PBE+U predicts that monoclinic KGW has a formation energy from the elements of -2.7 eV/atom.

PET-OMat-S (machine-learned potential) predicts that TiPt2NiSi4 in Pm (+2% [010] uniaxial strain) has a cell volume per atom of 15 A^3/atom.

DFT (PBE) gives HfZrNb2O8 in P-4m2 ((001) biaxial strain, ε = -1%) a cell volume per atom of 11 A^3/atom.

DFT (PBEsol) gives Al2SnO5 in Cmcm an a-axis length of 3.653 angstrom, a cell parameter along the b axis of 9.623 angstrom, a c lattice constant of 10.06 angstrom, a density of 4.745 g/cm^3, a mean nearest-neighbor separation of 1.887 angstrom and a d_min(Sn–first shell) of 1.974 angstrom.

DFT (PBEsol) predicts that GaAlO3 in Cm (+1.6% uniaxial strain along [001], other dimensions held) has a strain energy per atom of 2.770 meV per atom and a uniaxial tensile stress (negative in compression) of 5.467 GPa.

PET-OMat-S (machine-learned potential) gives Nb3VB4 in Pm a bulk modulus B_0 of 260 GPa.

DFT-LDA predicts that Cd3BiAs in Cmme has an electronic DOS in a window of about ±0.2 eV centered on the Fermi energy of 0.349 states/eV per atom.

r2SCAN meta-GGA predicts that LiIrAl2 in Fm-3m has a softest optical mode frequency at q = 0 (negative if unstable) of 208.5 1/cm.

DFT (PBEsol) gives Ge2SiN4 in Cc ((001) biaxial strain, ε = +1.2%) a longest Ge–X distance (X = first-shell neighbor) of 1.883 angstrom and a relative change in the (001) interplanar spacing of -0.744 %.

DFT-LDA predicts that SnSi3C4 in P-43m (-3.6% [111] uniaxial strain) has an a-axis length of 4.455 angstrom, a density of 4.720 g/cm^3, a mean nearest-neighbor separation of 1.889 angstrom, a d_min(Si–first shell) of 1.859 angstrom, a longest Si–X distance (X = first-shell neighbor) of 1.899 angstrom and an average strain perpendicular to the loading direction of 0.545 %.

r2SCAN meta-GGA gives Cd4ZnHgTe6 in Pm (+2.25% uniaxial strain along [010], other dimensions held) an electron effective mass of 0.07 m₀.

DFT (PBE) predicts that TaNbCN in Pmm2 has a cell volume per atom of 11 A^3/atom.